Computed values

Within DFT (r2SCAN), neutral antisite Sc on the Al sublattice in orthorhombic ScAl₂N₃ (Immm) (30-atom supercell, referenced to the pure elements) is found to have an energy of formation of -1.01 eV.
Neutral F in an interstitial position in bct carbon (I4/mmm) (calculated in a cell of 32 atoms) was studied in DFT (r2SCAN), where its largest atomic spin magnetic moment equals 0.151 μB.
monoclinic In₅GaAl₂As₈ (Pm) was studied in HSE06@PBE, where its calculated band gap Eg equals 0.85 eV.
Within revPBE+D3(BJ), a (112̄0)-oriented surface of rhombohedral In₄GaAs₂Sb₃ (R3m) (slab thickness = 9.0 Å) is found to have an electron affinity χ of 3.93 eV.
Within DFT-PBEsol, the (10-10) surface of δ′-NbN (P63/mmc) (5.1 Å film) is found to have a mean density of states in a window of roughly ±0.2 eV centred on EF of 0.784 states/eV per atom.
Within DFT-PBEsol, MgZn2Cd3O6 (Cm) is found to have an E_f of -1.46 eV atom⁻¹.
Within DFT (LDA), a 2D form of hexagonal InGaSe₂ (P6₃mc) (2 monolayers) is found to have a cleavage energy of 0.16 J/m^2.
cubic K₂NaCoF₆ (F4̄3m) was studied in MS2 (remark: doubtful: it includes the strain energy of another functional's geometry), where its mixing enthalpy with respect to Fm3̄m K₃CoF₆ and Fm3̄m Na₃CoF₆ equals 173.6 meV atom⁻¹.
Within DFT-PBEsol, a (101̄0)-oriented surface of hexagonal molybdenum mononitride (MoN) (P6₃/mmc) (slab thickness = 9.8 Å) is found to have a mean distance to the closest neighbouring atom of 2.109 Å, a slab thickness between the outermost nuclei of 8.723 Å and a shortest interatomic distance d_min of 2.077 Å.
A (112̄0)-oriented surface of trigonal NaCaLaI₆ (P312) (slab thickness = 11.9 Å) was studied in DFT-PBE, where its specific surface energy equals 0.15 J/m^2.
Within PBE+D3(BJ), monoclinic Mg₂Ge₂As₃P (C2) is found to have a mh* (harmonic average over directions) of 0.160 mₑ.
ZnIn2Te4 (I-4) was studied in DFT-PBE, where its atomic volume equals 35.2 A^3/atom.